DFT results

According to DFT-r2SCAN, Sc4Ru3Pd [P4/mmm] has a lattice constant a of 4.535 Å and a lattice constant c of 6.442 Å.
At the DFT-r2SCAN level, a substitutional Mo impurity at the Sn site (Mo_Sn) in chalcopyrite ZnSnAs2 [I-42d] (site fraction 1/8) shows a lattice constant a of 5.852 Å, a lattice constant c of 11.68 Å, a mean distance from the doped site to its 4 nearest neighbours of 2.479 Å and a change in volume per atom of -1.126 %.
According to DFT-r2SCAN, Zr5CN4 [Immm] has a lattice constant a of 3.262 Å, a lattice constant b of 4.609 Å, a lattice constant c of 16.31 Å, a density of 7.099 g/cm³, a mean distance to the nearest neighbour of 2.295 Å and a shortest distance between two atoms of 2.291 Å.
At the DFT-r2SCAN level, Pb3SnSe4 [Cmmm] shows a lattice constant a of 8.689 Å, a lattice constant b of 12.28 Å and a lattice constant c of 4.341 Å.
At the DFT-r2SCAN level, Cu substituting for Co in BaCo2P4 [I4/mmm] (1 in 8) shows a lattice constant a of 6.563 Å, a lattice constant c of 5.632 Å, a mean distance from the doped site to its 4 nearest neighbours of 2.287 Å and a change in volume per atom of 1.142 %.
According to DFT-r2SCAN, a substitutional Au impurity at the Al site (Au_Al) (site 5 of 5) in TiAl3 [I4/mmm] (with 4.17% gold) has a lattice constant a of 3.861 Å, a lattice constant c of 33.57 Å, a mean distance from the doped site to its 12 nearest neighbours of 2.822 Å and a change in volume per atom of 0.291 %.
At the DFT-r2SCAN level, Zr4Ag [I4/mmm] shows a lattice constant a of 3.202 Å and a lattice constant c of 21.39 Å.
According to DFT-r2SCAN, a substitutional Cl impurity at the F site (Cl_F) in K3SeO4F [I4/mcm] (site fraction 1/4) has a lattice constant a of 7.493 Å, a lattice constant c of 11.41 Å, a mean distance from the doped site to its 6 nearest neighbours of 2.986 Å and a change in volume per atom of 5.744 %.
According to DFT-PBEsol, a substitutional Zn impurity at the Ni site (Zn_Ni) (next to 11 Ni and 1 Si) in Ni8Si [I4/mmm] (site fraction 1/24) has a lattice constant a of 7.356 Å, a lattice constant c of 3.468 Å, a mean distance from the doped site to its 12 nearest neighbours of 2.472 Å and a change in volume per atom of 0.785 %.
At the DFT-r2SCAN level, KCl3 [P-1] shows a lattice constant a of 5.464 Å, a lattice constant b of 6.130 Å and a lattice constant c of 7.877 Å.
According to DFT-r2SCAN, BaSc4Ga5 [P4/mmm] has a lattice constant a of 3.474 Å, a lattice constant c of 17.42 Å, a density of 5.256 g/cm³, a mean distance to the nearest neighbour of 2.957 Å and a mean distance from Ba to its 14 nearest neighbours of 3.528 Å.
According to r²SCAN+D3(BJ), In2Ga2Se3Te [P1] has a lattice constant a of 3.972 Å, a lattice constant b of 6.900 Å and a lattice constant c of 8.639 Å.
According to DFT-PBEsol, a (10-10) slab of Sc3Ru2Ir (thickness ≈ 8 Å, indexed as {211} in the underlying cubic cell) has a lattice constant a of 4.487 Å, a lattice constant b of 10.97 Å, a mean distance to the nearest neighbour of 2.631 Å and a height between the outermost atoms of 6.439 Å.
According to DFT-r2SCAN, a substitutional Pd impurity at the Sc site (Pd_Sc) in rock-salt ScS (site fraction 1/16) has a lattice constant a of 5.238 Å, a mean distance from the doped site to its 6 nearest neighbours of 2.604 Å and a change in volume per atom of 1.185 %.
According to DFT-r2SCAN, CdHg3ZnTe5 [R3m] has a lattice constant a of 4.582 Å, a lattice constant c of 56.19 Å, a density of 6.913 g/cm³, a mean distance to the nearest neighbour of 2.783 Å and a shortest distance between two atoms of 2.647 Å.
According to DFT-r2SCAN, Cd4ZnS5 [I-4] has a lattice constant a of 9.136 Å and a lattice constant c of 5.794 Å.